Computed values

hexagonal La2O3 (P-3m1, no. 164), C_La, net spin 1 μB at charge +2 and 0 μB at charge +1; DFT (r2SCAN) (remark: the same atoms are lower as another defect; the host also self-traps holes; such energies were too low in their lab check); vertical photoionization energy (hole release from charge +2): 1.25 eV
diamond cubic Si, Te_Si–Bi_Si center, net spin 0 μB at charge +1 and 1 μB at charge 0; hybrid DFT (HSE06) (remark: it has rearranged away from the named sites; depends on the cell's size; such barriers missed their lab check, and real ones can be far lower); Marcus capture barrier (electron capture at charge +1): 0.02 eV
V2N (P-31m, no. 162), Rh_N, the lowest of the inequivalent sites; DFT (r2SCAN) (remark: not checked against measurements); solution energy (against bulk Rh and N2): 6.21 eV
bond scission in SiH3N(CH3)2* to give N(CH3)2* and SiH3* on Si-terminated NbSi2(10-12) with a pre-existing I adlayer of 5.2 atoms per nm², 1.53 nm² cell; RPBE//rev-vdW-DF2 (remark: the layer rearranges into a higher form than its reference, and a lower one may exist; further bonds break past the saddle); energy of the transition state relative to the gas-phase reactant: 2.29 eV
reaction Ni(tmeda)Cl2* → NiCl2* + tmeda* on Ni(111), tmeda: tetramethylethylenediamine; RPBE//rev-vdW-DF2 (remark: may be bound too weakly, as this method favours another spin; the barrier may be far too high, as the path may not begin at the reactant's lowest pose; it probably has a faster way to split; only an estimate, as no saddle converged); activation barrier from the adsorbed reactant: 0.57 eV; energy of the transition state relative to the gas-phase reactant: 0.38 eV
SiH2I adsorbed on Ni-terminated δ-Ni2Si(100) (axes b < a < c) precovered with 22.9 Ni per nm², 1.05 nm² cell; rev-vdW-DF2 (remark: an adsorbed state may be short-lived); net Bader charge on the adsorbate: 0.21 e; work function change on adsorption: -0.26 eV; highest harmonic wavenumber of the adsorbate: 2099 cm-1
atomic O coadsorbed with 11.9 preadsorbed F atoms per nm² on Rh(111), 1.01 nm² cell; RPBE//rev-vdW-DF2 (remark: the same calculation in rev-vdW-DF2 missed its lab check on clean surfaces); formation energy (against H2O(g) and H2(g)): 1.60 eV; change in adsorption energy from the clean surface (positive if weaker): 0.99 eV
wurtzite AlN, Li_Al–Hf_Al center, charge -1, atom: Hf with 5 N at 1.96 to 2.76 Å, part of the defect; HSE06 ΔSCF on r2SCAN geometries (remark: such values missed their lab check, which had only other elements; the frozen core may make Hf's shifts 10 to 20% too large); core-level Hf 4f binding-energy shift (relative to Hf on Al's site at charge +1): -1.26 eV
Al4Sb3As (P-43m), S on As's site, an ordered alloy, in the growth that favours it most, with chemical potentials relative to the elements of -2.1 eV for S and -1.22 eV for As; r2SCAN+rVV10 with HSE06 band edges (remark: not checked against measurements); formation energy with Fermi level at valence band top (charge +1): 0.01 eV; formation energy with Fermi level at valence band top (charge -1): 3.18 eV; formation energy with Fermi level in mid gap: 0.72 eV
a single Mn adatom at an A step (with a square microfacet) of Zn(0001); r2SCAN+rVV10 (remark: the adatom is metastable, as it's lower once it enters or rearranges the surface); distance to the nearest Zn atom (at the step's foot): 2.62 Å; Bader charge (at the step's foot): 0.49 e; magnitude of its Hirshfeld spin moment (at the step's foot): 4.58 μB
single Zn-for-Si substitution 0.5 Å deep in the Si/Ti-terminated C54-TiSi2(131) slab, axes a < b < c; rev-vdW-DF2 (remark: this method missed its lab check on pure metals); substitution energy (Zn taken from solid Zn, Si returned to solid Si): 0.47 eV; segregation energy (from the like site 4.6 Å deep, negative if this site is favored): -0.60 eV
first transition state in the aqueous cleavage of the Si-O bond of Si(OH)3-OAl(OH)2(H2O) (a cluster model of a silicate of Al) by HF, 3 further explicit waters, etchant at 1 mol/L, associative path; at this point: Si-F forms; ωB97M-V/SMD//B3LYP-D4; Si-O Wiberg bond order (bond to the leaving group): 0.78; intrinsic atomic orbital charge on the central Si: 1.89 e; intrinsic atomic orbital charge on the leaving O: -1.08 e; Si-F Wiberg bond order (forming bond): 0.28
a 6-atom Sb cluster on Ag(111), unreacted with the surface; r2SCAN+rVV10 (remark: this method missed its lab check; a larger cell may hold a lower, longer shape); energy of the heaped or upright form less the flat-lying form: 1.05 eV
ZnTe (F-43m), interstitial Pd, in the growth that favours it most, with chemical potentials relative to the elements of -0.44 eV for Pd; r2SCAN+rVV10 with HSE06 band edges (remark: a lower state may be missing; the defect may not keep this charge in a larger cell; not checked against measurements); formation energy with Fermi level at valence band top (charge +3): 2.03 eV; formation energy with Fermi level at valence band top (charge +2): 1.55 eV
aqueous AlCl2(H2O)-AsH2 + H3PO4 reaction (Al–As cleavage, AlAs cluster model), 3 further explicit waters, etchant at 1 mol/L, a path on which the metal first binds the new group; LC-ωPBE-D3(BJ)/SMD//B3LYP-D4 (remark: this method missed its lab check; the metal has fewer neighbors than in many solids, so may react far more easily than its film; the metal may hold too few waters; ωB97M-V's barriers on metals are below measured ones); Gibbs energy barrier at 25 °C (largest rise from the reactants or any minimum reached first): 49.6 kJ/mol; log10 of the Eyring rate per bond in s⁻¹ (25 °C, 1 mol/L of etchant): 4.1
Ga adatom on Ru(0001); transition-state theory on r2SCAN+rVV10 (remark: this method missed its lab check on barriers; the program warned about an electronic state); rate per path of hopping in the easiest direction (25 °C): 3.2e+09 s⁻¹; rate per path of hopping in the easiest direction (100 °C): 1.2e+10 s⁻¹; rate per path of hopping in the easiest direction (250 °C): 5.4e+10 s⁻¹
zinc-blende ZnSe (F-43m, no. 216), N_Se, charge -1, no free-carrier scattering, 1e20 defects/cm³; HSE06 (partly with r2SCAN force constants) + T-matrix and Boltzmann transport (remark: the same calculation in r2SCAN missed its lab check on dopants that give free carriers); mean phonon-defect scattering rate from the mass change alone (0.5 THz): 0.017 ns⁻¹; mean phonon-defect scattering rate from the mass change alone (1 THz): 0.30 ns⁻¹; mean phonon-defect scattering rate from the mass change alone (1.5 THz): 1.7 ns⁻¹; mean phonon-defect scattering rate from the mass change alone (2 THz): 7.6 ns⁻¹; mean phonon-defect scattering rate from the mass change alone (3 THz): 25 ns⁻¹
galena (PbS), K_i; hybrid DFT (HSE06) (remark: a lower state may be missing; this method missed its lab check); highest stable charge: 1 e; lowest stable charge: 0.00 e
Ge (Fd-3m, no. 227), periodically ordered alloy containing 1 Be_Ge per 16 Ge lattice sites, neutral Ge15Be cell of symmetry R3m, in tension along [111], other stresses relaxed; RPBE (remark: not checked against measurements; earlier instabilities weren't tested); ideal tensile strength (first peak of the true stress): 12.1 GPa; engineering tensile strain at the peak stress: 20 %; change in the ideal tensile strength from the pure host's: 10.7 %
bond scission in Al(CH3)3* to give Al(CH3)2* and CH3* on Al-terminated Al3Ta(110) with a pre-existing Br adlayer of 7.2 atoms per nm², 1.4 nm² cell; harmonic transition-state theory on optB88-vdW//rev-vdW-DF2 (remark: the same calculation in rev-vdW-DF2 missed its lab check on clean surfaces' barriers; the surface itself rearranges; the layer rearranges into a lower form than its reference; the layer has a lower arrangement that the search missed; counts from the reactant's rearranged layer; may include a further rebuilding of the surface); log10 of the forward rate constant in s⁻¹ (200 °C): 6.1; log10 of the forward rate constant in s⁻¹ (300 °C): 7.0; log10 of the forward rate constant in s⁻¹ (400 °C): 7.6
N on O's site in amorphous In-Zn oxide (In:Zn = 5:1), mean over sites; HSE06 (relaxed in HSE06) (remark: a learned potential made the glass; not checked against measurements, and a related check on crystals missed; the RPA puts such levels lower in energy); transition level below conduction band (+1/-1): 0.17 eV
H diffusion into the Cu(100) surface, the most weakly bound atom of an adsorbed layer of 15.4 H atoms/nm² (9 per cell), with the others left on the surface, from its most stable site up to 2.15 Å deep to that 2.15 to 4.3 Å deep; rev-vdW-DF2 (remark: not checked against measurements; a host atom moved far off its site; metastable, as a structure with another adatom moved lies lower; the saddle leads to a state with another adatom moved); overall barrier (without zero-point energy): 0.61 eV; zero-point correction to the barrier: 0.05 eV; rate prefactor (300 °C): 6.1e+12 s⁻¹
α-quartz SiO2, Li_i–Sn_Si center, charge 0, spin 1/2, about C1 symmetry, nucleus: O with 1 Si at 1.59 Å and 1 Sn at 1.96 Å, 1.96 Å from the atom with the most spin; hybrid DFT (HSE06); isotropic ¹⁷O hyperfine coupling a: -74.8 MHz; axial ¹⁷O hyperfine coupling b (A∥ = a + 2b): -17.0 MHz; quadrupole coupling eQVzz/h of ¹⁷O: -4.36 MHz; field-gradient asymmetry η: 0.79; net spin on the atom (in its Voronoi cell): 0.102 electrons; net s spin on the atom (in its PAW sphere): 0.009 electrons
an extra C atom in amorphous Al60Ti40, in one cell, at the most stable site, with nearby atoms Al 2.04, Ti 2.06, Ti 2.06, Al 2.08, Ti 2.19, Ti 2.23 Å away, without zero-point energy; RPBE on rescaled r2SCAN geometries (remark: not checked against measurements; a learned potential made the glass); solution energy at the most stable site (per atom, from diamond): -1.13 eV